Computed values

HSE06 gives potassium replacing aluminum (K_Al) in wurtzite aluminum nitride (space group P63mc, no. 186) (charge -1, spin 1/2, about Cs symmetry, nucleus: Al with 4 N at 1.88 to 1.90 Å, 3.2 Å from the atom with the most spin, mean of 2 alike) (remark: the isotropic part lacks core polarization) a principal ²⁷Al hyperfine value (smallest in size) of 0.65 MHz, a principal ²⁷Al hyperfine value (middle in size) of 0.72 MHz and a principal ²⁷Al hyperfine value (largest in size) of 2.27 MHz.